First-principles data

gas-phase dissociative ionization e⁻ + Sb(NHMe)3 → Sb(NHMe)2 + NHMe⁺ (rearranged) + 2 e⁻ by r2SCAN-D4//ωB97X-D3(BJ) (remark: not checked against measurements) -> thermodynamic energy threshold E$_{thr}$ at 0 K 8.58 eV
gas-phase dissociative ionization e⁻ + CuCp(CO) → CuCp + CO⁺ + 2 e⁻ by CCSD(T)//ωB97X-D3(BJ) (remark: not checked against measurements) -> thermodynamic energy threshold E$_{thr}$ at 0 K 16.10 eV
the gas-phase dissociative ionization e⁻ + TiCl3(NSi2H6) → TiCl2(NSi2H6) + Cl⁺ + 2 e⁻ by CCSD(T)//ωB97X-D3(BJ) (remark: not checked against measurements; some of this molecule's thresholds have a large triples correction) -> thermodynamic energy threshold E$_{thr}$ at 0 K 17.10 eV
gas-phase dissociative ionization e⁻ + Te(NEt2)(OH) → Te(OH) + NEt2⁺ (rearranged) + 2 e⁻ by r2SCAN-D4//ωB97X-D3(BJ) (remark: not checked against measurements) -> thermodynamic energy threshold E$_{thr}$ at 0 K 7.02 eV